First-principles data

r2SCAN run on Fe3Hf2Ir (space group P6_3/mmc) finished: volume per atom = 14.8 Å^3/atom
HSE06 run on VOF (space group Pmn21) finished: phonon MFP at 50% of cumulative κL at 300 K from the HSE06 Boltzmann transport equation = 26.6 nm, four-phonon scattering rate normalized to the total rate for heat-carrying phonons at 300 K (BTE at the HSE06 level) = 4.2 %